dissociation of [Mg(H3SiO4)(H2O)5]⁺ into [Mg(H3SiO4)(OH)(H2O)4] and H⁺ in aqueous solution, ligand, in any protonation state: silicate by r²SCAN-D4/SMD//B3LYP-D4 with no outer waters and a literature proton hydration energy (remark: the same calculation in ωB97M-V/SMD missed its lab check; the method's mean absolute error on like measurements is 4.0 log units) → dissociation constant (pKa, 25 °C) 12.2
dissociation of [Sn(C5H7O2)(H2O)2]⁺ into [Sn(C5H7O2)(OH)(H2O)] and H⁺ in aqueous solution, ligand, in any protonation state: acetylacetonate by r²SCAN-D4/SMD//B3LYP-D4 with no outer waters and a literature proton hydration energy (remark: the same calculation in ωB97M-V/SMD missed its lab check; the method's mean absolute error on like measurements is 4.0 log units) → dissociation constant (pKa, 25 °C) 4.3